Calculated properties

Q: What does r²SCAN+U give for Co2(SeO3)F2 [Pnma]?
A: The shear modulus is 43 GPa and the Young's modulus is 109 GPa.

Task: estimate the r²SCAN+rVV10 result for Mg1 O3 Zr1 [No. 148].
Answer: shear modulus 78 GPa and Young's modulus 201 GPa

Q: What does DFT-r2SCAN give for Au1 O4 P1 [No. 15]?
A: The shear modulus is 19 GPa and the Young's modulus is 47 GPa.

Task: estimate the DFT-r2SCAN result for Cu2 Hf1 [No. 191].
Answer: shear modulus 55 GPa and Young's modulus 146 GPa